| compound | symmetry | case | theory | remark | result | observed |
|---|---|---|---|---|---|---|
| orthorhombic CoSb2 | - | - | SCAN | - | density of states within about 0.2 eV of the Fermi level 0.278 states/eV per atom | - |
| rutile NbO2 | P42/mnm | - | DFT (LDA) | - | density of states within about 0.2 eV of the Fermi level 0.491 states/eV per atom | - |
| As2Br2MnV | Pm | - | DFT-PBEsol | doubtful | density of states within about 0.2 eV of the Fermi level 0.421 states/eV per atom; spin polarisation near the Fermi level 7.75 % | - |
| AgCuTa2S6 | Cmmm | - | DFT-r2SCAN | doubtful: the average over energy may be far from the value at the Fermi level itself, and can even change the other way | density of states within about 0.2 eV of the Fermi level 0.165 states/eV per atom | - |
| fcc Sn | - | - | DFT-PBE | - | density of states within about 0.2 eV of the Fermi level 0.551 states/eV per atom | - |
| Ge3Ni4Si | Pm | at 6 GPa | PW91 | - | density of states within about 0.2 eV of the Fermi level 0.278 states/eV per atom | - |
| Cu3Ni2 | C2/m | -1.2% biaxial strain in the (001) plane | DFT-r2SCAN | doubtful | density of states within about 0.2 eV of the Fermi level 0.700 states/eV per atom | - |
| CuAl2-type NiTa2 | - | - | DFT-PBEsol | - | density of states within about 0.2 eV of the Fermi level 1.005 states/eV per atom | - |
| FeB-type MnB | Pnma | +4.5% biaxial strain in the (001) plane | LDA (VWN) | - | density of states within about 0.2 eV of the Fermi level 0.637 states/eV per atom; spin polarisation near the Fermi level 24.78 %; largest spin moment on one atom 1.793 μB | - |
| NiRu3 | Pmmm | at 7.5 GPa | DFT-PBEsol | - | density of states within about 0.2 eV of the Fermi level 1.168 states/eV per atom; mean Fermi velocity 3.878 10⁵ m/s | - |
| Co2FePd | I4/mmm | -2.4% biaxial strain in the (001) plane | DFT-PBEsol | - | density of states within about 0.2 eV of the Fermi level 0.944 states/eV per atom; mean Fermi velocity 3.204 10⁵ m/s; spin polarisation near the Fermi level -68.98 %; largest spin moment on one atom 2.755 μB; energy relative to the unstrained cell 13.60 meV/atom; mean in-plane stress, positive in tension -8.183 GPa | - |
| W | - | - | DFT-PBEsol | - | density of states within about 0.2 eV of the Fermi level 0.450 states/eV per atom; mean Fermi velocity 8.213 10⁵ m/s; shear modulus (Hill average) 157.8 GPa; Young's modulus (Hill average) 407.6 GPa; elastic constant C11 548.6 GPa; elastic constant C12 215.8 GPa | shear modulus = 161 GPa (polycrystal, 293 K), Young's modulus = 411 GPa (bcc), C11 = 501 GPa (cubic, single crystal, 293 K), C12 = 199 GPa (single crystal, 298 K) |
| Ni3Al4 | C2/m | - | DFT (LDA) | - | density of states within about 0.2 eV of the Fermi level 0.257 states/eV per atom | - |
| Al6GeSi | P-6m2 | -1.5% uniaxial strain along [1-100] | LAK | doubtful: the k-mesh, or the interpolation on it, may be too coarse | density of states within about 0.2 eV of the Fermi level 0.435 states/eV per atom | - |
| GePd | P63/mmc | - | DFT-PBE | - | density of states within about 0.2 eV of the Fermi level 0.553 states/eV per atom | - |
| CuGaO2 | P63/mmc | on the lattice of CuInO2 | DFT-PBEsol | doubtful | density of states within about 0.2 eV of the Fermi level 0.060 states/eV per atom | - |
| Ir2Pd | I4/mmm | +0.8% biaxial strain in the (001) plane | PBE+SOC | - | density of states within about 0.2 eV of the Fermi level 1.220 states/eV per atom; mean Fermi velocity 3.855 10⁵ m/s | - |
| D022 Pd3V | - | +2.4% biaxial strain in the (001) plane | revPBE | - | density of states within about 0.2 eV of the Fermi level 0.842 states/eV per atom; mean Fermi velocity 2.891 10⁵ m/s; spin polarisation near the Fermi level 47.92 %; largest spin moment on one atom 0.963 μB | - |
| Ti5C2N3 | R-3m | on the lattice of Zr5C2N3 | DFT-r2SCAN | - | density of states within about 0.2 eV of the Fermi level 0.454 states/eV per atom | - |
| Al2PtRh | C2/m | - | DFT-PBEsol | - | density of states within about 0.2 eV of the Fermi level 0.570 states/eV per atom; mean Fermi velocity 5.209 10⁵ m/s; shear modulus (Hill average) 69.29 GPa; Young's modulus (Hill average) 185.1 GPa; Poisson's ratio (Hill average) 0.336; longitudinal speed of sound in a polycrystal 5.224 km/s | - |
| GeNi2Si | Pmc21 | +0.5% biaxial strain in the (010) plane | DFT-PBEsol | - | density of states within about 0.2 eV of the Fermi level 0.271 states/eV per atom; energy relative to the unstrained cell 0.545 meV/atom; mean in-plane stress, positive in tension 1.396 GPa | - |
| Al6Co2Pt | P4/mmm | at 2 GPa | DFT-PBE | - | density of states within about 0.2 eV of the Fermi level 0.506 states/eV per atom | - |
| Hf4Zr3Mn | Pmm2 | +1.12% shear strain between [001] and [010] | DFT (LDA) | - | density of states within about 0.2 eV of the Fermi level 1.065 states/eV per atom; spin polarisation near the Fermi level 4.79 %; largest spin moment on one atom 3.084 μB | - |
| GaInMg | I-4m2 | - | PBE+D3(BJ) | - | density of states within about 0.2 eV of the Fermi level 0.440 states/eV per atom; mean Fermi velocity 12.32 10⁵ m/s | - |